| compound | space group | case | functional | remark | result |
|---|---|---|---|---|---|
| decomposition of chemisorbed or physisorbed CH$_{3}$CCHC(CH$_{3}$)O to surface-bound CH$_{3}$CCHC(CH$_{2}$)O and H on Co/Si-terminated CoSi(100) | - | - | RPBE//rev-vdW-DF2 | not checked against measurements | reaction energy relative to isolated adsorbed species, without coadsorbate interactions 0.14 eV |
| theta-aluminum(III) oxide | - | substitutional Mg impurity at the Al site next to interstitial H, ground-state configuration in each charge state | HSE06 hybrid DFT | not checked against measurements | ΔV$_{rel}$ (q = +1, E$_{F}$ = E$_{V}$) 8.0 Å3; relaxation volume at charge +1, Fermi level at the bottom of the conduction band 15.3 Å3 |
| ordinary C–C bond in the vicinity of the interface of SiO$_{2}$ with the polar surfaces of 4H-SiC (model 4) | - | 1.1 Å into the 4H-SiC from interface 1, the Si face, (0001), of 4H-SiC against SiO2, total charge 0, reaction: C-C + HCl → C-Cl + H-C | r²SCAN+rVV10 | one path at one site in one model; the end is hardly a minimum; not checked against measurements | back-reaction barrier, E$_{b}$,rev 0.01 eV; reaction energy (negative = exothermic) 4.39 eV |
| lutetium monosilicide (LuSi) | Cmcm | relaxed using the r2SCAN functional, c the shortest axis and b the longest | r²SCAN+SOC + Boltzmann transport with a constant relaxation time | the same calculation in r2SCAN missed its lab check on Hall coefficients for a constant mean free path; so anisotropic that a polycrystal's value can lie far from the mean | low-field Hall coefficient R$_{0}$ for H ∥ a at T = 295 K 0.585 ×10⁻¹⁰ m³/C; initial slope dρ_H/dB of the ordinary Hall resistivity for B ∥ b at 295 K (negative if electron-like) 3.63 ×10⁻¹⁰ m³/C; ordinary Hall resistivity per unit field ρ$_{H}$/B at 295 K for weak B along c (negative for electron-like conduction) 6.81 ×10⁻¹⁰ m³/C; orientation-averaged normal Hall coefficient at 295 K (low field, negative for n-type conduction) 3.68 ×10⁻¹⁰ m³/C |
| SiMe3(OMe) adsorbed on bare Ir(111) | - | coverage 0.98 × 10¹⁴ cm⁻², molecular state | vdW-DF2 | the same calculation in r2SCAN+rVV10 missed its lab check | E$_{ad}$ (negative values indicate attraction to the surface) -0.53 eV |
| β-trisilicon tetranitride | P6$_{3}$/m | substitutional Mn impurity at the Si site, Δμ$_{i}$ = 0 for all elements, relative to the elemental phases | rev-vdW-DF2 with HSE06 band edges | not checked against measurements | E$_{form}$ (E$_{F}$ at midgap) 3.28 eV; lowest-formation-energy charge state at midgap -1 e |
| Fe lattice-matched in-plane to an Nb(110) substrate | - | - | RPBE | the same calculation in r2SCAN+rVV10 missed its lab check on wetting | layer 1 addition energy per atom, relative to the equilibrium bulk metal (negative: wets) 0.20 eV; energy change per atom on transferring metal from its unstrained bulk to monolayer 2 0.14 eV; energy change per atom on transferring metal from its unstrained bulk to monolayer 3 0.35 eV; surface energy change Δγ at 1 ML, with the film metal referenced to its bulk 0.41 J/m2; binding energy per atom of the first monolayer relative to free atoms (positive = bound) 4.07 eV; E$_{buried}$ − E$_{overlayer}$ per film atom, for the first monolayer under the top substrate layer 0.10 eV |
| bare RuAl(110) surface | - | Cl atom (bonded to Si; one of 2 alike) of intact adsorbed Si2Cl6, adsorption density 1.00 nm⁻² | r²SCAN on r²SCAN+rVV10 geometries | at best metastable, as a reacted form is lower | ground-state Bader charge of Cl -0.73 e |
| hydroxylated m-ZrO$_{2}$(-111) with 4.5 bridging OH/nm² | - | reaction O-H* + HfCl4 → O-HfCl3* + HCl at a full inhibitor layer of aniline (bound by aniline + OH* → C6H6N* + H2O; 2.3 per nm²), less one molecule per cell,, slab cell with a surface area of 1.33 nm² | optB88-vdW//r²SCAN+rVV10 | not checked against measurements; from a constrained structure, not a true saddle; the true top may be higher | saddle-point energy relative to the isolated reactants -1.85 eV; E$_{a}$ from the adsorbed state 0.84 eV; ΔE$_{TS}$ = E$_{TS}$(with inhibitor) − E$_{TS}$(without inhibitor), best site on each surface 0.26 eV |
| wurtzite GaN alloyed with Zn and Zr at 16.7% and 16.7% of the cation sites, respectively | - | zero stress, single Ga$_{32}$Zn$_{8}$Zr$_{8}$N$_{48}$ SQS, homogeneous polarization switching via the nonpolar h-BN-like phase | r²SCAN+rVV10 | - | average anion displacement relative to the cations 1.225 Å; path-averaged Z* per anion -2.98 e |
| pentatitanium trisilicide (Ti$_{5}$Si$_{3}$) | P6$_{3}$/mcm | substitutional Al impurity at the Si site, element-rich limits at μ$_{i}$ = μ$_{i}$(pure element) or where a vacancy formation energy reaches zero, other compounds neglected | optB86b-vdW on r²SCAN geometries | not checked against measurements | Al impurity formation energy in the Ti-rich limit, referenced to bulk Al -0.68 eV; Al impurity formation energy in the Si-rich limit, referenced to bulk Al 1.38 eV |
| surface reaction AlH(CH$_{3}$)$_{2}$Cl* → Al(CH$_{3}$)$_{2}$Cl* + H* on the Al-terminated γ-TiAl(110) surface | - | - | harmonic transition-state theory on RPBE//rev-vdW-DF2 | the saddle has no imaginary mode on a rigid slab | 300 °C reverse rate constant per site at unit coverages, log10(k/s⁻¹) 7.1 |
| CuAu-type In$_{0.5}$Ga$_{0.5}$As | - | vacancy on the As sublattice next to a vacancy on the Ga sublattice, chemically ordered alloy, most stable configuration at every charge state | HSE06 hybrid DFT | not checked against measurements | ε(0/-2) − E$_{VBM}$ at ΔV/V = -1.5% (hydrostatic) 0.355 eV; (0/-2) charge transition level above the VBM at -2% biaxial strain in the (001) plane 0.200 eV; CTL (0/-2) from the valence band edge at -1% strain, uniaxial loading along [100] of the tetragonal unit cell, most favourable orientation 0.327 eV; CTL (0/-2) from the valence band edge at +1% strain, uniaxial loading along [100] of the tetragonal unit cell, most favourable orientation 0.447 eV |
| methylated amorphous SiO$_{2}$ with 2.8 Si-CH$_{3}$/nm² and 1.4 OH/nm² (model of SiOCH) | - | reaction Ru(C6H6)(chd) → Ru(C6H6)* + chd (with further changes of bonds; Ru(C6H6)(chd) = (benzene)(1,3-cyclohexadiene)ruthenium), lateral cell area 1.45 nm², under 10 Pa of gas | transition-state theory on ωB97M-V//r²SCAN+rVV10 | r2SCAN+rVV10 missed its lab check on sticking probabilities; a lower path may exist; one patch of a glass that a learned potential made; other bonds change too; the slab may have a lower form; with estimated vibrations | log10 of the rate constant from the adsorbed state in s⁻¹ at 250 °C -10.0 |
| Li$_{2}$Pd | P6/mmm | at the r2SCAN equilibrium geometry | HSE06 hybrid DFT | the lattice has imaginary phonons at 295 K in one or more functionals | average carrier speed at the Fermi level 10.8 ×10⁵ m/s |
| H-covered (000-1) surface of AlN | - | reaction Ga(CH3)3(g) + H* → Ga(CH3)2* + CH4(g) (exchange with a surface group; the molecule's C atom bonds to the surface group's H atom, and the rest of the molecule stays on the surface) at a surface N atom, H coverage of 3/4 monolayer, surface supercell of 1.00 nm² | transition-state theory on ωB97M-V//r²SCAN+rVV10 | not checked against measurements | log10 of the reaction rate per free site in s⁻¹ from the gas at 1 Torr and 1100 °C 0.5; log10 of the reaction rate per free site in s⁻¹ from the gas at 1 Torr and 1350 °C 0.5; log10 of the reaction rate per free site in s⁻¹ from the gas at 1 Torr and 1600 °C 0.6; log10 k (s⁻¹) for barrier crossing from the adsorbed state, 1100 °C 8.3; log10 k (s⁻¹) for barrier crossing from the adsorbed state, 1350 °C 9.2; log10 k (s⁻¹) for barrier crossing from the adsorbed state, 1600 °C 9.9 |
| interstitial Na in amorphous Al$_{2}$O$_{3}$ | - | charge +1, Fermi level at the gap centre, ⟨lowest-energy site⟩ averaged over the simulation cells | PBEsol on r²SCAN geometries | not checked against measurements; a learned potential made the glass | E$_{sol}$ vs. bulk Na -1.51 eV; solution energy relative to a free Na atom -2.66 eV |
| Ti-doped antipolar orthorhombic Pbca ZrO$_{2}$ with 6.25% of the cation sites occupied by Ti | - | on a (001) polar-phase template at +2% epitaxial strain, in its own energetically favored orientation, one Zr$_{30}$Ti$_{2}$O$_{64}$ quasirandom configuration | r2SCAN meta-GGA | not checked against measurements | shortest pseudocubic lattice parameter 4.939 Å; intermediate pseudocubic lattice parameter 5.154 Å; longest pseudocubic lattice parameter 5.394 Å |
| non-crystalline In-Zn oxide of metal composition In:Zn = 1:1 | - | O atom (bonded to 3 In and 1 Zn; 3.51 Å from the defect) at interstitial H (charge -1; as a hydroxyl; nearest metals Zn at 2.7 Å, In at 2.7 Å, In at 2.8 Å, Zn at 2.8 Å and In at 3.0 Å) | LAK on r²SCAN geometries | such values missed their lab check; a learned potential made the glass; it may ionize in a larger cell; metals trap two of the electrons, and in HSE06 such forms are almost never as stable as charge +1; includes a lasting rearrangement of the glass | nuclear quadrupole coupling constant C_Q of ¹⁷O 2.12 MHz |
| gaseous pyridazine | - | - | PBE0-D3(BJ)//ωB97X-D3(BJ) | - | vertical ionization potential 9.03 eV; first adiabatic ionization energy 8.43 eV |
| the reaction Rh(CH2CHCHCH2)(Cp)* → Rh(CH2CHCCH2)(Cp)* + H* on Rh(211) precovered with 11.2 H per nm² | - | 1.78 nm² cell | RPBE//rev-vdW-DF2 | - | forward barrier E$_{a}$,fwd, referenced to the adsorbed reactant 0.64 eV; TS energy vs. gas-phase reactant 0.60 eV |
| interstitial H in amorphous In-Ga-Zn oxide (In:Ga:Zn = 1:1:2) | - | Fermi level at the conduction band minimum, against ½H2 | r2SCAN meta-GGA | a learned potential made the glass; not checked against measurements; some of its traps are shallow in r2SCAN, and may ionise in a larger cell | standard deviation of the defect formation energy across sites (q = -1) 0.36 eV |
| the aqueous equilibrium [Al(H2O)6]³⁺ + NH2OH ⇌ [Al(NH2OH)(H2O)5]³⁺ + H2O | - | ligand, in any protonation state: hydroxylamine | LC-ωPBE-D3(BJ)/SMD//B3LYP-D4 with no outer waters | the same calculation in ωB97M-V/SMD missed its lab check; the method's mean absolute error on like measurements is 8.8 log units | log10 K$_{assoc}$ at T = 25 °C 5.8 |
| the gas-phase reaction ZnH(OiPr) → ZnH(OH) + propene | - | - | transition-state theory on PBE0-D3(BJ) | not checked against measurements | lg(k∞/s⁻¹) at T = 200 °C -13.8; lg(k∞/s⁻¹) at T = 300 °C -8.9; lg(k∞/s⁻¹) at T = 400 °C -5.5 |